Ti(NMe2)4 adsorbed on bare Ir(111), molecular adsorbate, areal density 0.98 nm⁻²; vdW-DF2 (remark: the same calculation in r2SCAN+rVV10 missed its lab check); ΔE_ads (negative means binding): -1.54 eV
L21 Cu2ScAl; DFT (PBEsol) (remark: not checked against measurements); A_FS (sum of spin-up and spin-down): 25.3 Å⁻²; average Fermi velocity: 6.39 ×10⁵ m/s; Fermi-level DOS per atom: 0.387 states/(eV atom)
amorphous mixed oxide of indium, gallium and zinc in the atomic proportions 2:1:1, Zn atom (with a share of the trapped electrons; neighbours O at 1.93, 1.95 and 2.13 Å; nearest metal In at 2.64 Å; 1.68 Å from the defect) at an O vacancy (charge 0; the missing O was bonded to 3 In and 1 Zn; nearest metals Zn at 1.7 Å, In at 2.1 Å, In at 2.1 Å, In at 2.6 Å and In at 3.5 Å); DFT (r2SCAN) (remark: such values missed their lab check; a learned potential made the glass); nuclear quadrupole coupling constant C_Q of ⁶⁷Zn: 18.8 MHz; asymmetry parameter η of the electric field gradient tensor: 0.16
the gas-phase dissociation AsCl2(NEt2) → AsCl(NEt2) + Cl; PBE0-D3(BJ)//ωB97X-D3(BJ) (remark: not checked against measurements); bond dissociation energy (BDE) at 0 K: 3.30 eV
gas-phase reaction e + CBrI → CBr + I⁺ + 2e; ωB97M-V//ωB97X-D3(BJ); thermochemical reaction threshold ΔE(0 K): 12.24 eV
aqueous cleavage of the Si-O bond of Si(C(CH3)3)(OH)2-OSiH3 (a cluster model of a low-k film or a silane's monolayer) by OH⁻, 3 additional explicit water molecules, 1 M etchant, associative mechanism; r2SCAN-D4/SMD//B3LYP-D4 (remark: this method missed its lab check); G(reactant complex) − G(separated reactants) at 25 °C: -18.2 kJ mol⁻¹; ΔG of TS1 for Si-O bond formation at 25 °C with respect to the separate reactants: 57.8 kJ mol⁻¹; free energy of the adduct intermediate relative to the isolated reactants at 25 °C: 38.6 kJ mol⁻¹; ΔG of TS2 vs. separated reactants (Si–O cleavage, 25 °C): 50.0 kJ mol⁻¹; Gibbs free energy change from the separated reactants to the product complex at 25 °C: -17.6 kJ mol⁻¹
reaction AlH3(N(CH3)3)(g) + 1/2 [RhCl3]2(g) → RhAl(s) + N(CH3)3(g) + 3 HCl(g); rev-vdW-DF2 (remark: this method missed its lab check, putting depositions too far uphill); electronic energy of reaction: -3.82 eV; reaction free energy at 200 °C with each gas at 1 bar: -5.30 eV; reaction free energy at 300 °C with each gas at 1 bar: -5.59 eV; reaction free energy at 400 °C with each gas at 1 bar: -5.88 eV
wurtzite Al0.67Sc0.33N with Be on 4.17% of the cation sites and O on 4.17% of the anion sites, stress-free, one quasi-random Al30Sc16Be2N46O2 cell; DFT (PBEsol) (remark: not checked against measurements); unit-cell edge length a: 3.269 Å; lattice constant c: 4.943 Å